First-principles data

When an oxygen monovacancy in alpha-quartz SiO₂ (total magnetization (μB): 0 for q = +2, 1 for q = +1) is calculated with DD-r2SCAN (remark: one charge is never the lowest (negative U); one vibration describes it poorly; such values missed their lab check), the Huang–Rhys S of the final charge state +2 after a vertical transition at the geometry of charge state +1 is 71, the accepting-mode phonon energy ħΩ for charge state +2, along the +2/+1 configuration coordinate is 31 meV, the Huang–Rhys S of the final charge state +1 after a vertical transition at the geometry of charge state +2 is 66, the accepting-mode phonon energy ħΩ for charge state +1, along the +2/+1 configuration coordinate is 43 meV and the FWHM at 0 K of the luminescence from hole capture by a centre of charge +1 is 0.74 eV.
When aluminum replacing hafnium complexed with hydrogen at an interstitial site in m-HfO₂ (spin state with total moment 1 μB for defect charge -1 and 0 μB for defect charge -2, metastable form of the defect at charge -1) is calculated with r²SCAN (remark: one charge is never the lowest (negative U); it has rearranged away from the named sites; one vibration describes it poorly; such values missed their lab check), the Huang–Rhys S of the final charge state -1 after a vertical transition at the geometry of charge state -2 is 46, the accepting-mode phonon energy ħΩ for charge state -1, along the -1/-2 configuration coordinate is 28 meV, the Huang–Rhys S of the final charge state -2 after a vertical transition at the geometry of charge state -1 is 45 and the accepting-mode phonon energy ħΩ for charge state -2, along the -1/-2 configuration coordinate is 38 meV.
When silicon replacing nitrogen in AlN (aluminum nitride) (spin state with total moment 0 μB for defect charge +5 and 1 μB for defect charge +4, metastable form of the defect at charge +4) is calculated with HISS (remark: the same atoms are lower as another defect; it has rearranged away from the named sites; one charge is never the lowest (negative U); an unsure charge correction; one vibration describes it poorly; such values missed their lab check), the Huang–Rhys S of the final charge state +5 after a vertical transition at the geometry of charge state +4 is 48, the accepting-mode phonon energy ħΩ for charge state +5, along the +5/+4 configuration coordinate is 45 meV, the Huang–Rhys S of the final charge state +4 after a vertical transition at the geometry of charge state +5 is 54 and the accepting-mode phonon energy ħΩ for charge state +4, along the +5/+4 configuration coordinate is 27 meV.
We ran DD-r2SCAN on selenium replacing oxygen in InGaZnO₄ (indium gallium zinc oxide) (P2/m) (ordered cation arrangement, O site bonded to 2 Ga and 2 Zn at 2.03 Å on average, net magnetization 0 μB (q = +2), 1 μB (q = +1)) (remark: one charge is never the lowest (negative U); one vibration describes it poorly; such values missed their lab check) and found that its Huang–Rhys S of the final charge state +2 after a vertical transition at the geometry of charge state +1 is 53, its accepting-mode phonon energy ħΩ for charge state +2, along the +2/+1 configuration coordinate is 34 meV and its accepting-mode phonon energy ħΩ for charge state +1, along the +2/+1 configuration coordinate is 20 meV.
We ran DD-r2SCAN on platinum at an interstitial site in β-Si₃N₄ (total magnetization (μB): 1 for q = +1, 0 for q = 0) (remark: one vibration describes it poorly; such values missed their lab check) and found that its Huang–Rhys S of the final charge state +1 after a vertical transition at the geometry of charge state 0 is 89, its accepting-mode phonon energy ħΩ for charge state +1, along the +1/0 configuration coordinate is 11 meV, its Huang–Rhys S of the final charge state 0 after a vertical transition at the geometry of charge state +1 is 93, its accepting-mode phonon energy ħΩ for charge state 0, along the +1/0 configuration coordinate is 13 meV and its full width at half maximum of the emission band at 0 K for electron capture at charge +1 is 0.41 eV.
When a vacancy of O in beta-Ga2O3 (C2/m) (on the O site with 3 Ga neighbours at a mean 1.91 Å, net spin 0 μB at charge +2 and 1 μB at charge +1, in a metastable form at charge +2) is calculated with r²SCAN (remark: one charge is never the lowest (negative U); one vibration describes it poorly; such values missed their lab check), the Huang–Rhys S of the final charge state +2 after a vertical transition at the geometry of charge state +1 is 87, the accepting-mode phonon energy ħΩ for charge state +2, along the +2/+1 configuration coordinate is 17 meV and the accepting-mode phonon energy ħΩ for charge state +1, along the +2/+1 configuration coordinate is 22 meV.
When gold at an interstitial site in Si (spin state with total moment 1 μB for defect charge 0 and 0 μB for defect charge -1, metastable form of the defect at charge 0) is calculated with HSE06 (remark: one charge is never the lowest (negative U); one vibration describes it poorly; such values missed their lab check), the Huang–Rhys S of the final charge state 0 after a vertical transition at the geometry of charge state -1 is 43, the accepting-mode phonon energy ħΩ for charge state 0, along the 0/-1 configuration coordinate is 9 meV and the accepting-mode phonon energy ħΩ for charge state -1, along the 0/-1 configuration coordinate is 11 meV.
We ran r²SCAN on N on C's site next to interstitial H in 4H-SiC (P63mc) (on the quasi-cubic site of C, net spin 0 μB at charge +2 and 1 μB at charge +1) (remark: a lower electronic state was found; it has rearranged away from the named sites; one charge is never the lowest (negative U); the pair isn't bound at some charges; one vibration describes it poorly; from an extrapolated curve; such values missed their lab check) and found that its Huang–Rhys S of the final charge state +1 after a vertical transition at the geometry of charge state +2 is 21.
We ran DD-r2SCAN on rhodium at an interstitial site in GaN (gallium nitride) (total magnetization (μB): 2 for q = +1, 1 for q = 0) (remark: one vibration describes it poorly; from an extrapolated curve; such values missed their lab check) and found that its Huang–Rhys S of the final charge state 0 after a vertical transition at the geometry of charge state +1 is 91.
When a zirconium monovacancy in HfZrO₄ (hafnium zirconium oxide) (Pc) (spin state with total moment 0 μB for defect charge -2 and 1 μB for defect charge -3, metastable form of the defect at charge -3) is calculated with HSE06 (remark: a lower electronic state was found; one charge is never the lowest (negative U); one vibration describes it poorly; from an extrapolated curve; such values missed their lab check), the Huang–Rhys S of the final charge state -3 after a vertical transition at the geometry of charge state -2 is 90.